SCAN+rVV10 gives neutral antisite Rh on the Sc sublattice in Sc₂Rh₆B (space group Fm-3m) (36-atom supercell) a density of states within about 0.4 eV of the Fermi level of 0.736 states/eV per atom.
AM05 gives B2 WMo (space group Pm-3m) a density of states within about 0.4 eV of the Fermi level of 0.533 states/eV per atom.
PBEsol predicts that BaAg₂Sn₂ (space group I4/mmm) has a density of states within about 0.4 eV of the Fermi level of 0.386 states/eV per atom.
r²SCAN+D3(BJ)-ATM+SOC predicts that substitutional Ti in body-centered cubic V (site fraction 1/32) has a density of states within about 0.4 eV of the Fermi level of 1.575 states/eV per atom.
HISS gives an In-on-Ag substitution (site 6 of 6) in Ag₂Cu (space group P3m1) (site fraction 1/24) a density of states within about 0.4 eV of the Fermi level of 0.240 states/eV per atom.
r²SCAN+D3(BJ) gives Ta4MoSSe9 (space group R3m) a density of states within about 0.4 eV of the Fermi level of 0.520 states/eV per atom.
PBEsol gives a neutral Co vacancy in YCoIn₅ (space group P4/mmm) (28-atom supercell) a density of states within about 0.4 eV of the Fermi level of 0.444 states/eV per atom.
MS1 gives a neutral Te vacancy (6-fold site) in BiSb2Te4 (space group R-3m) (28-atom cell) a density of states within about 0.4 eV of the Fermi level of 0.235 states/eV per atom.
OFR2 predicts that an Ir-on-Si substitution in ZrNi₂Si₂ (space group I4/mmm) (site fraction 1/10) has a density of states within about 0.4 eV of the Fermi level of 0.620 states/eV per atom.
BEEF-vdW predicts that Ga substituting for Pt (next to 2 Mo, 6 Ni and 4 Pt) in MoPt6Ni5 (space group Cmmm) (1 in 18) has a density of states within about 0.4 eV of the Fermi level of 1.150 states/eV per atom, a spin polarisation near the Fermi level of -18.99 % and a largest spin moment on one atom of 0.459 μB.
HSE12s gives a neutral H interstitial in Ca₂Pd₃Bi (space group R-3m) (24-atom supercell) a density of states within about 0.4 eV of the Fermi level of 0.350 states/eV per atom.
r2SCAN gives a neutral Al-on-Ag antisite (5-fold site) in Sr2AuAg3Al4 (space group P-4m2) (30-atom cell) a density of states within about 0.4 eV of the Fermi level of 0.422 states/eV per atom.
HSE06 gives Ta₃NbV₂C₆ (space group P4mm) a density of states within about 0.4 eV of the Fermi level of 0.333 states/eV per atom.
MGGAC predicts that Co substituting for Cu in Cu2Al3 (space group P-3m1) (1 in 12) has a density of states within about 0.4 eV of the Fermi level of 0.240 states/eV per atom.
PBEsol predicts that a neutral Sc-on-Ga antisite (site 2 of 2) in Sc4PdGa3 (space group P4/mmm) (32-atom cell) has a density of states within about 0.4 eV of the Fermi level of 0.745 states/eV per atom.
PBEsol predicts that Nb₂RhAl₃ (space group P6₃/mmc) has a density of states within about 0.4 eV of the Fermi level of 0.568 states/eV per atom, a shear modulus (Hill average) of 100.5 GPa, a Young's modulus (Hill average) of 252.9 GPa, an elastic constant C11 of 301.7 GPa, an elastic constant C12 of 87.37 GPa and an elastic constant C13 of 123.6 GPa.